Computed values

formula; symmetry; system; theory; remark; result
L12 LuGa3; -; single-crystalline, (001) top surface, in-plane current with I ⟂ [100], specularity parameter p = 0 at all surfaces; r2SCAN + a Boltzmann size-effect model; "not checked against measurements; its bulk resistivity comes from a calculation that missed its lab check"; "square-wire resistivity at 295 K (5 nm wide) 31.5 μΩ cm; square-wire resistivity at 295 K (10 nm wide) 21.9 μΩ cm; square-wire resistivity at 295 K (20 nm wide) 17.0 μΩ cm"
bare Mo(110) surface; -; S atom (bonded to H and C, and to 2 Mo of the surface) of intact adsorbed BuSH, adsorbed at a surface density of 0.89 × 10¹⁴ per cm²; PBEsol ΔSCF on r2SCAN+rVV10 geometries; "its lab check passed, but had no case like this; at best metastable, as a reacted form is lower"; core-level S 2p3/2 binding energy (from the Fermi level, calibrated to one measured line) 163.98 eV
diamond cubic Si; Fd-3m; Te on Si's site next to a vacancy of Si, net spin 2 μB at charge 0 and 1 μB at charge -1; HISS; "the spin is unsure; such barriers missed their lab check, and real ones can be far lower"; "classical capture barrier from the configuration-coordinate curves (electron capture at charge 0) 0.00 eV; Marcus capture barrier (electron capture at charge 0) 0.00 eV; Marcus capture barrier (hole capture at charge -1) 1.52 eV"
low-density a-InGaZnO4 (ρ = 4.75 g/cm³); -; "O atom (neighbours Ga at 1.81 Å (which has 4 O), In at 2.04 Å (4 O), Zn at 2.40 Å (5 O); 3.43 Å from the defect) at an O vacancy (charge 0; the missing O was bonded to 1 In and 2 Zn; nearest metals In at 2.0 Å, Zn at 2.2 Å, Zn at 2.6 Å, Ga at 3.1 Å and Ga at 3.3 Å), 1 eV broadening, energies calibrated against the measured ZnO peak"; r2SCAN with half a core hole; "not checked against measurements; a learned potential made the glass; includes a lasting rearrangement of the glass"; "peak cross-section of the O K-edge absorption (1st of 2 peaks) 0.61 Mb; peak cross-section of the O K-edge absorption (2nd of 2 peaks) 1.06 Mb"
bare Ir(111); -; "surface Ir atom (bonded to 9 Ir, and to Co of the adsorbate; 0.1 Å above the adsorbate-free surface's top heavy atom) beside intact adsorbed CoCp2, coverage 0.98 per nm²"; r2SCAN+rVV10; partly dissociated, with a bond stretched by over 18%; "shortest bond length Ir-Ir 2.68 Å; longest bond length Ir-Ir 2.78 Å; bond length Ir-Co (to the adsorbate) 2.48 Å"
hexagonal YZnGe; No. 194; DFT-r2SCAN optimised crystal structure; r2SCAN + Boltzmann transport with a constant relaxation time; "this method missed its lab check on Hall coefficients for a constant mean free path; the mean Hall coefficient's sign depends on the scattering that is assumed"; "ordinary weak-field Hall coefficient at 295 K (negative if electron-like) (field along a) 1.85 ×10⁻¹⁰ m³/C; ordinary weak-field Hall coefficient at 295 K (negative if electron-like) (field along c) 4.57 ×10⁻¹⁰ m³/C; ordinary weak-field Hall coefficient at 295 K (negative if electron-like) (averaged over directions) 2.76 ×10⁻¹⁰ m³/C"
gaseous Cu(acac)(CNMe)⁺; -; doublet, cation of: (acetylacetonato)(methyl isocyanide)copper; ωB97X-D3(BJ); -; zero-point energy 4.412 eV
bare TiN(100); -; C atom (bonded to 3 F and C) of intact adsorbed CF3COOH, coverage 0.86 per nm²; r2SCAN+rVV10; at best metastable, as a reacted form is lower; "shortest bond length C-F 1.32 Å; longest bond length C-F 1.37 Å; bond length C-C 1.54 Å; height above the adsorbate-free surface's top heavy atom 2.6 Å"
isolated Mo adatom on Co(0001) with 25% Mn in the top layer; -; -; RPBE; "not checked against measurements; the added element's arrangement is assumed"; hopping diffusion barrier in the easiest direction 0.546 eV
protolytic elimination of HCl from IrCl(CO)3 + CH3OH to form Ir(CH3O)(CO)3 in the gas phase; -; -; PBE0-D3(BJ)//ωB97X-D3(BJ); the same calculation in ωB97M-V missed its lab check on transition metals' reaction enthalpies; reaction enthalpy at 298 K 92.8 kJ/mol
SiO2 on Si(001) under 1.5% biaxial tension; -; Si dangling bond (backed by three Si, a model of the Pb1 centre) near the interface, in the silicon, 1.1 Å away from interface 1; DFT-HSE06; "one site in one model; shallow levels aren't counted"; "stable charge with the Fermi level at the VBM of Si 1 e; stable charge with the Fermi level at the CBM of Si 0.00 e"
shorted SrRuO3(001)/BaTiO3(001)/SrRuO3(001) MFM stack (tetragonal P4mm ferroelectric, RuO2 electrode termination); -; 17 cation planes thick, ending in BaO, cubic perovskite SrRuO3 strained to fit the film, abrupt single-domain model, with Sr in place of all the outermost cations at its top interface, polarized away from the top interface, planes counted from the interface that the polarization points away from; r2SCAN+rVV10; not checked against measurements; "out-of-plane polar cation-anion offset in cation plane 13 0.06 Å; out-of-plane polar cation-anion offset in cation plane 14 0.08 Å; out-of-plane polar cation-anion offset in cation plane 15 0.06 Å; out-of-plane polar cation-anion offset in cation plane 16 0.07 Å; out-of-plane polar cation-anion offset in cation plane 17 0.10 Å"